{"compound": "Σ7 (0001) twist grain boundary in hcp Ru", "method": "r2SCAN meta-GGA", "shortest Ru-Ru distance [Å]": 2.48}